Calculated properties

Q: What does PBE+D3(BJ) give for monoclinic CuBiBr2I2 (space group P2/m) (external pressure of 4.5 GPa)?
A: The volume is 27.6 Å³/atom.

Task: estimate the PBE+D3(BJ) result for tetragonal tin zinc oxide (SnZnO2) (space group P4mm).
Answer: calculated band gap 1.46 eV